cubic Ag2Te (F-43m) was studied in revPBE (remark: doubtful: the average over energy may be far from the value at the Fermi level itself, and can even change the other way), where its density of states within about 0.2 eV of the Fermi level equals 0.099 states/eV per atom.

Within GGA-PBEsol, tetragonal LaRhGe3 (I4mm) (+1.2% biaxial strain in the (110) plane) is found to have a density of states within about 0.2 eV of the Fermi level of 0.323 states/eV per atom, an energy relative to the unstrained cell of 3.184 meV/atom and a mean in-plane stress, positive in tension of 2.186 GPa.

Within GGA-PBEsol, orthorhombic Ba2AuSbTe4 (Pmmm) (remark: doubtful) is found to have a density of states within about 0.2 eV of the Fermi level of 0.276 states/eV per atom.

orthorhombic CdSn2MgO4 (Pmm2) (at 6 GPa) was studied in PBE+D3(BJ), where its density of states within about 0.2 eV of the Fermi level equals 0.117 states/eV per atom.

Within r²SCAN, TiTaRuAl (P4mm) (on the lattice of TiTaRuCo) is found to have a density of states within about 0.2 eV of the Fermi level of 0.946 states/eV per atom and a mean Fermi velocity of 1.923 10⁵ m/s.

rhombohedral FePdNi2 (R3m) was studied in GGA-PBEsol, where its density of states within about 0.2 eV of the Fermi level equals 1.206 states/eV per atom, its mean Fermi velocity equals 2.648 10⁵ m/s, its spin polarisation near the Fermi level equals -67.72 % and its largest spin moment on one atom equals 2.691 μB.

Ta2NbW2C5 (R-3m) (at 2.5 GPa) was studied in RPBE, where its density of states within about 0.2 eV of the Fermi level equals 0.320 states/eV per atom.

Within WC, FeCoPtNi (Pmmm) (+1.5% biaxial strain in the (001) plane, other dimensions held) is found to have a density of states within about 0.2 eV of the Fermi level of 0.754 states/eV per atom, a mean Fermi velocity of 3.324 10⁵ m/s, a spin polarisation near the Fermi level of -55.75 % and a largest spin moment on one atom of 2.971 μB.

Within GGA-PBEsol, tetragonal HfVO4 (I-4m2) is found to have a density of states within about 0.2 eV of the Fermi level of 0.559 states/eV per atom, a spin polarisation near the Fermi level of 95.42 % and a largest spin moment on one atom of 0.986 μB.

trigonal MnFeTe2 (P-3m1) (+1% uniaxial strain along [0001], other dimensions held) was studied in DFT-LDA (remark: doubtful), where its density of states within about 0.2 eV of the Fermi level equals 0.642 states/eV per atom and its spin polarisation near the Fermi level equals -2.32 %.

orthorhombic TiWCo3Ni3 (Pmm2) (on the lattice of TiWRu3Ni3) was studied in DFT-LDA, where its density of states within about 0.2 eV of the Fermi level equals 0.693 states/eV per atom, its spin polarisation near the Fermi level equals -37.54 % and its largest spin moment on one atom equals 0.272 μB.

trigonal TiNbS3Se (P3m1) was studied in PBE+D3(BJ), where its density of states within about 0.2 eV of the Fermi level equals 0.446 states/eV per atom.

Within WC, Li2AgBi (F-43m) (+1.5% uniaxial strain along [001]) is found to have a density of states within about 0.2 eV of the Fermi level of 0.067 states/eV per atom.

orthorhombic Y2ZrNb (Pmm2) was studied in GGA-PBE, where its density of states within about 0.2 eV of the Fermi level equals 1.181 states/eV per atom and its mean Fermi velocity equals 2.546 10⁵ m/s.

Within GGA-PBE, a sheet of TaWS2Se2 (+0.5% biaxial strain in its plane) is found to have a density of states within about 0.2 eV of the Fermi level of 0.473 states/eV per atom.

W2O5 (Cmmm) was studied in DFT-LDA, where its density of states within about 0.2 eV of the Fermi level equals 0.260 states/eV per atom.

MnFeCo3Ni3 (P-4m2) (at 12 GPa) was studied in DFT-LDA, where its density of states within about 0.2 eV of the Fermi level equals 1.365 states/eV per atom, its spin polarisation near the Fermi level equals 24.31 % and its largest spin moment on one atom equals 2.288 μB.

Within GGA-PBEsol, monoclinic PtPdIn2 (C2/m) is found to have a density of states within about 0.2 eV of the Fermi level of 0.368 states/eV per atom and a mean Fermi velocity of 7.971 10⁵ m/s.

Within GGA-PBE, MnCuCd2 (P4/mmm) is found to have a density of states within about 0.2 eV of the Fermi level of 0.629 states/eV per atom, a spin polarisation near the Fermi level of -49.05 % and a largest spin moment on one atom of 3.660 μB.

tetragonal Nb4CN2 (I4/mmm) was studied in GGA-PBEsol, where its density of states within about 0.2 eV of the Fermi level equals 0.469 states/eV per atom.

orthorhombic NiSb2 (Pnnm) (+2.4% biaxial strain in the (001) plane, other dimensions held) was studied in SCAN, where its density of states within about 0.2 eV of the Fermi level equals 0.447 states/eV per atom.

Within GGA-PBEsol, monoclinic ordered NiSi0.75Ge0.25 (Pm) (remark: doubtful: the k-mesh, or the interpolation on it, may be too coarse) is found to have a density of states within about 0.2 eV of the Fermi level of 0.251 states/eV per atom.

Within GGA-PBEsol, trigonal EuSnN2 (P3m1) (+0.8% biaxial strain in the (0001) plane) (remark: doubtful: the average over energy may be far from the value at the Fermi level itself, and can even change the other way) is found to have a density of states within about 0.2 eV of the Fermi level of 1.072 states/eV per atom.

monoclinic Ag3CuCo2Sn2 (Pm) (on the lattice of Ag3CuPd2Sn2) was studied in DFT-LDA, where its density of states within about 0.2 eV of the Fermi level equals 0.786 states/eV per atom, its spin polarisation near the Fermi level equals -29.02 % and its largest spin moment on one atom equals 0.802 μB.

orthorhombic TaTiWMo (Pmmn) was studied in GGA-PBE, where its density of states within about 0.2 eV of the Fermi level equals 1.018 states/eV per atom.

tetragonal ScIrSi3 (I4mm) (+4.5% uniaxial strain along [110]) was studied in r2SCAN+rVV10, where its density of states within about 0.2 eV of the Fermi level equals 0.288 states/eV per atom.

Within GGA-PBEsol, Mn2PtNi5 (P4/mmm) (-3% uniaxial strain along [100]) is found to have a density of states within about 0.2 eV of the Fermi level of 1.079 states/eV per atom, a spin polarisation near the Fermi level of 12.48 %, a largest spin moment on one atom of 3.210 μB, an energy relative to the unstrained cell of 5.612 meV/atom and a uniaxial stress, positive in tension of -5.037 GPa.

trigonal Cd2FeClBr5 (P3m1) (-2.25% biaxial strain in the (0001) plane, other dimensions held) was studied in DFT-LDA, where its density of states within about 0.2 eV of the Fermi level equals 0.552 states/eV per atom, its spin polarisation near the Fermi level equals -100 % and its largest spin moment on one atom equals 3.346 μB.

ZrReS2Te2 (P-6m2) was studied in r2SCAN+rVV10, where its density of states within about 0.2 eV of the Fermi level equals 0.907 states/eV per atom.

tetragonal AgPdSn (I4/mmm) (on the lattice of AgAuSn) was studied in GGA-PBEsol, where its density of states within about 0.2 eV of the Fermi level equals 0.432 states/eV per atom.

Within r²SCAN, TaNbC2 (P4/mmm) is found to have a density of states within about 0.2 eV of the Fermi level of 0.321 states/eV per atom.

cubic Sr2ScReO6 (Fm-3m) (+1.5% biaxial strain in the (001) plane) was studied in GGA-PBEsol, where its density of states within about 0.2 eV of the Fermi level equals 0.430 states/eV per atom, its energy relative to the unstrained cell equals 6.169 meV/atom and its mean in-plane stress, positive in tension equals 5.244 GPa.